Q: What does r2SCAN+D4 give for As2 In5 N3 [R3̄m] (remark: doubtful: it includes the strain energy of another functional's geometry)?
A: The formation energy is 0.15 eV/atom.

Task: estimate the MACE-MPA-0 (machine-learned potential) result for BaIrO3 [P63mc].
Answer: formation energy -1.75 eV/atom

Task: estimate the PET-MAD-S 1.6 (machine-learned potential) result for Bi1 Cu1 S2 Se1 Sr1 [Cmcm].
Answer: formation energy -1.04 eV/atom

Task: estimate the WC result for Rb2KV3Cl18 [Imm2] (remark: doubtful: it includes the strain energy of another functional's geometry).
Answer: formation energy -1.46 eV/atom

Q: What does optB88-vdW give for As1 Ba1 Mn2 P1 [I4mm] (remark: doubtful: it includes the strain energy of another functional's geometry)?
A: The formation energy is -0.69 eV/atom.

Task: estimate the HSE06 result for TiCuSn4 [P4/mcc] (remark: doubtful: it includes the strain energy of another functional's geometry).
Answer: formation energy -0.02 eV/atom

Task: estimate the r2SCAN result for La3CuSiSe7 [P63].
Answer: formation energy -1.70 eV/atom

Task: estimate the LDA result for Ni5 Si2 [Cccm] (remark: doubtful: it includes the strain energy of another functional's geometry).
Answer: formation energy -0.48 eV/atom
Experimentally, Ni5 Si2 (P321) has a formation enthalpy of -302 kJ/mol (298 K).

Q: What does r2SCAN give for Al5 Ni1 Ru4 [P4/mmm]?
A: The formation energy is -0.73 eV/atom.

Q: What does PBEsol give for Hg1 Na1 Pb1 Sb1 [F4̄3m]?
A: The formation energy is -0.18 eV/atom.

Task: estimate the r2SCAN-L result for Cr1 F6 Na1 [Fm3̄m] (remark: doubtful: it includes the strain energy of another functional's geometry).
Answer: formation energy -2.47 eV/atom

Task: estimate the SevenNet-l3i5 (machine-learned potential) result for Cr1 Mo4 V8 [C2/m].
Answer: formation energy -0.08 eV/atom

Q: What does HSE06 give for Pd2 Sn1 Ti2 [R3̄m] (remark: doubtful: it includes the strain energy of another functional's geometry)?
A: The formation energy is -0.71 eV/atom.

Q: What does r2SCAN give for N2 Ti3 V1 [Imma]?
A: The formation energy is -1.37 eV/atom.

Q: What does PBEsol give for Cd3 Ge2 La8 Mg3 [I4/mmm]?
A: The formation energy is -0.35 eV/atom.

Q: What does HSE06 give for Hg1 Mg1 S2 [Pna2₁]?
A: The formation energy is -0.91 eV/atom.

Task: estimate the PBEsol result for an isolated sheet of Hf4 S4 Se3 Te1.
Answer: formation energy -1.39 eV/atom

Task: estimate the r2SCAN+SOC result for Hg1 S4 Sn1 Zn2 [P4̄2m].
Answer: formation energy -0.52 eV/atom

Q: What does r2SCAN give for Hg1 S1 Te4 Zn4 [R3m]?
A: The formation energy is -0.50 eV/atom.

Task: estimate the rev-vdW-DF2 result for an isolated sheet of Ba1 I1 Pb1 [R3̄m] (1-layer).
Answer: formation energy -1.23 eV/atom

Q: What does HSE06 give for K3RbAl4As4O2 [P1]?
A: The formation energy is -1.25 eV/atom.

Task: estimate the vdW-DF2 result for TiNbCo2Cu [Pmc21] (remark: doubtful: it includes the strain energy of another functional's geometry).
Answer: formation energy -0.09 eV/atom

Q: What does MACE-MPA-0 (machine-learned potential) give for Pd4 Sn1 [Fdd2]?
A: The formation energy is -0.37 eV/atom.

Task: estimate the PET-MAD-S 1.6 (machine-learned potential) result for Ba1 Ca2 F18 Ti3 [Immm].
Answer: formation energy -3.91 eV/atom

Q: What does HSE06 give for Bi1 S6 Sc3 [P2₁/m]?
A: The formation energy is -1.68 eV/atom.

Q: What does PET-OMat-S (machine-learned potential) give for Nb4 Ni9 Ti2 [Cm]?
A: The formation energy is -0.19 eV/atom.

Task: estimate the PBEsol+D3 result for Ga5 In3 S4 Se4 [Pm] (remark: doubtful: it includes the strain energy of another functional's geometry).
Answer: formation energy -0.61 eV/atom

Q: What does rVV10 give for a sheet of NbWS2Te2 [Cm] (1 layer)?
A: The formation energy is -0.50 eV/atom.

Task: estimate the HSE06 result for Hf12 S3 Te1 [P1].
Answer: formation energy -0.64 eV/atom

Q: What does PBEsol give for As4 Hf2 Pd4 Zr1 [I4̄2m]?
A: The formation energy is -0.69 eV/atom.

Task: estimate the LDA result for Al1 As1 In4 P3 Sb1 [Cm] (remark: doubtful: it includes the strain energy of another functional's geometry).
Answer: formation energy -0.21 eV/atom

Task: estimate the PET-OMat-S (machine-learned potential) result for Fe5 Rh3 [Im3̄m].
Answer: formation energy -0.02 eV/atom